compound	space group	case	functional	remark	result
m-HfO2	-	oxygen-site phosphorus, on the O site with 4 Hf neighbours at a mean 2.20 Å, net spin 0 μB at charge +3 and 1 μB at charge +2, in a metastable form at charge +2	DD-r2SCAN + one-dimensional multiphonon theory with HSE06 coupling	it has rearranged away from the named sites; one charge is never the lowest (negative U); the carrier changes its orbital on the way; from an extrapolated curve; near or past the s-wave limit, so it only shows fast capture; such values missed their lab check badly, and real capture can be far faster	direct multiphonon capture cross-section at 300 K (electron capture at charge +3) 9e-14 cm²
GaN	-	gallium-site manganese, net spin 4 μB at charge 0 and 5 μB at charge -1	r2SCAN + one-dimensional multiphonon theory with HSE06 coupling	from an extrapolated curve; other routes probably dominate; such values missed their lab check badly, and real capture can be far faster	direct multiphonon capture cross-section at 300 K (hole capture at charge -1) 1.1e-18 cm²
4H-CSi	-	silicon-site tungsten, on the quasi-cubic site of Si, net spin 0 μB at charge +2 and 1 μB at charge +1	HSE06 + one-dimensional multiphonon theory	other routes probably dominate; such values missed their lab check badly, and real capture can be far faster	direct multiphonon capture cross-section at 300 K (hole capture at charge +1) 1.4e-21 cm²; direct multiphonon capture cross-section at 150 K (hole capture at charge +1) 1.9e-22 cm²; direct multiphonon capture cross-section at 450 K (hole capture at charge +1) 5.2e-21 cm²; direct multiphonon capture coefficient at 300 K (hole capture at charge +1) 1.3e-14 cm³/s; activation energy of the capture cross-section near 300 K (hole capture at charge +1) 0.08 eV
beta-Si3N4	P63/m	As on N's site, on the N site with 3 Si neighbours at a mean 1.73 Å, net spin 0 μB at charge +2 and 1 μB at charge +1	HSE06 + one-dimensional multiphonon theory	one charge is never the lowest (negative U); from an extrapolated curve; other routes probably dominate; depends on where the coupling is taken; such values missed their lab check badly, and real capture can be far faster	direct multiphonon capture cross-section at 300 K (electron capture at charge +2) 3.4e-21 cm²; direct multiphonon capture cross-section at 150 K (electron capture at charge +2) 1.7e-21 cm²; direct multiphonon capture cross-section at 450 K (electron capture at charge +2) 1.1e-20 cm²; direct multiphonon capture coefficient at 300 K (electron capture at charge +2) 4.7e-14 cm³/s; activation energy of the capture cross-section near 300 K (electron capture at charge +2) 0.05 eV